First-principles data

r2SCAN+D3(BJ)-ATM run on ScYGe2 (Pmc21, orthorhombic) finished: volume per atom = 20.7 Å^3/atom
HSE06+D3 run on Hf4ZrS8Te2 (C2/m) finished: theoretical energy band gap = 0.48 eV
r²SCAN run on TaV2Ge6 (C222), (001) surface, 13.2 Å film finished: vacuum work function = 4.48 eV
r2SCAN+D4 run on Ag2HgBr4 (I-42m), neutral Ag vacancy, 35-atom cell, from the pure elements (remark: doubtful: it includes the strain energy of another functional's geometry) finished: formation energy = 1.23 eV
HSE06 run on Y5InSe4 (I4/m), (100) surface, 9.2 Å film finished: theoretical energy band gap = 0.00 eV
r2SCAN+SOC run on PtNi3Cu2Al4 (P3m1), Cd substituting for Al (next to 3 Al, 2 Ni and 3 Pt), 1 in 16 (remark: doubtful: it includes the strain energy of another functional's geometry) finished: energy of substitution = 1.62 eV
PBEsol run on MoTi3Si4 (Pmmm, orthorhombic), neutral molybdenum vacancy (V_Mo), 32-atom cell finished: DOS near EF (about ±0.4 eV) = 0.660 states/eV per atom
r²SCAN run on Hf3NbCN2 (I4mm), O substituting for C, 1 in 5 finished: cell parameter a = 4.512 Å, length of lattice vector c = 9.045 Å, average of the 6 shortest interatomic distances from the doping site = 2.265 Å, change in cell volume per atom = -0.570 %
r²SCAN run on Ta4SiSe8 (F-43m, cubic), bismuth substituting for silicon (Bi_Si), 1 in 4 finished: energy of substitution = -0.33 eV
PBEsol run on Ga6CuLa (P4/mmm, tetragonal) finished: theoretical energy band gap = 0.00 eV
PBEsol run on RuMg2H6 (111) surface (Fm-3m, cubic), 7.6 Å film finished: E_surf = 0.56 J/m^2
HSE06 run on LiFeO3 (P1), neutral Fe vacancy (site 2 of 2), 30-atom cell, from the pure elements (remark: not the ground state; doubtful) finished: formation energy = 10.36 eV